Formula, Case, Method, Remark, Passivation reaction energy (negative if exothermic) exchanging atoms with grey As and Si (Fermi level at mid-gap of Si0.75Ge0.25) [eV]
a Si dangling bond (backed by two O and one Si) with As in place of the Si near the interface of SiO2 on Si0.75Ge0.25(110) strained to Si, 1.4 Å into the amorphous SiO2 from interface 1, HISS, one site in one model; not checked against measurements, 1.29